Computed values

* monoclinic Ba2LaTaO6 (space group C2/m), Mg replacing La (Mg_La), growth conditions most conducive to defect formation: r²SCAN with HSE06 band edges formation energy with Fermi level at valence band top (charge +1) 1.08 eV, formation energy with Fermi level at valence band top (charge 0) 1.77 eV, formation energy with Fermi level at valence band top (charge -1) 2.92 eV
* tetragonal lithium metaborate, Be replacing B (Be_B), growth conditions most conducive to defect formation: r²SCAN with HSE06 band edges formation energy with Fermi level at valence band top (charge +1) 1.19 eV, formation energy with Fermi level at valence band top (charge 0) 1.59 eV, formation energy with Fermi level at valence band top (charge -1) 3.56 eV